Calculated properties

CsCl-type RuSi by RPBE//rev-vdW-DF2 (remark: not checked against measurements) → harmonic formation free energy at 200 °C -0.610 eV atom⁻¹, harmonic formation free energy at 300 °C -0.611 eV atom⁻¹, harmonic formation free energy at 400 °C -0.612 eV atom⁻¹
MoSi2-type Ti2Zn (space group I4/mmm) by rev-vdW-DF2 (remark: not checked against measurements) → harmonic formation free energy at 200 °C -0.151 eV atom⁻¹, harmonic formation free energy at 300 °C -0.148 eV atom⁻¹, harmonic formation free energy at 400 °C -0.146 eV atom⁻¹
tetragonal ZrH2 by optB88-vdW//rev-vdW-DF2 (remark: not checked against measurements) → Gibbs free energy of formation at 200 °C from solid Zr and H2 gas at 1 bar (harmonic approximation) -0.353 eV atom⁻¹, Gibbs free energy of formation at 300 °C from solid Zr and H2 gas at 1 bar (harmonic approximation) -0.303 eV atom⁻¹, Gibbs free energy of formation at 400 °C from solid Zr and H2 gas at 1 bar (harmonic approximation) -0.252 eV atom⁻¹
rock-salt TiN by optB88-vdW//rev-vdW-DF2 (remark: not checked against measurements) → Gibbs free energy of formation at 200 °C from solid Ti and N2 gas at 1 bar (harmonic approximation) -1.696 eV atom⁻¹, Gibbs free energy of formation at 300 °C from solid Ti and N2 gas at 1 bar (harmonic approximation) -1.647 eV atom⁻¹, Gibbs free energy of formation at 400 °C from solid Ti and N2 gas at 1 bar (harmonic approximation) -1.599 eV atom⁻¹
anosovite-type Ta3N5 by rev-vdW-DF2 (remark: not checked against measurements) → Gibbs free energy of formation at 200 °C from solid Ta and N2 gas at 1 bar (harmonic approximation) -0.890 eV atom⁻¹, Gibbs free energy of formation at 300 °C from solid Ta and N2 gas at 1 bar (harmonic approximation) -0.833 eV atom⁻¹, Gibbs free energy of formation at 400 °C from solid Ta and N2 gas at 1 bar (harmonic approximation) -0.777 eV atom⁻¹
rock-salt ScN (space group Fm-3m) by RPBE//rev-vdW-DF2 (remark: not checked against measurements) → Gibbs free energy of formation at 200 °C from solid Sc and N2 gas at 1 bar (harmonic approximation) -1.475 eV atom⁻¹, Gibbs free energy of formation at 300 °C from solid Sc and N2 gas at 1 bar (harmonic approximation) -1.425 eV atom⁻¹, Gibbs free energy of formation at 400 °C from solid Sc and N2 gas at 1 bar (harmonic approximation) -1.375 eV atom⁻¹
Ta3O8 (space group No. 51) by RPBE//rev-vdW-DF2 (remark: not checked against measurements; open d shells are described poorly without a U) → Gibbs free energy of formation at 200 °C from solid Ta and O2 gas at 1 bar (harmonic approximation) -2.169 eV atom⁻¹, Gibbs free energy of formation at 300 °C from solid Ta and O2 gas at 1 bar (harmonic approximation) -2.105 eV atom⁻¹, Gibbs free energy of formation at 400 °C from solid Ta and O2 gas at 1 bar (harmonic approximation) -2.043 eV atom⁻¹
delta3-MoN by RPBE//rev-vdW-DF2 (remark: not checked against measurements) → Gibbs free energy of formation at 200 °C from solid Mo and N2 gas at 1 bar (harmonic approximation) -0.007 eV atom⁻¹, Gibbs free energy of formation at 300 °C from solid Mo and N2 gas at 1 bar (harmonic approximation) 0.037 eV atom⁻¹, Gibbs free energy of formation at 400 °C from solid Mo and N2 gas at 1 bar (harmonic approximation) 0.081 eV atom⁻¹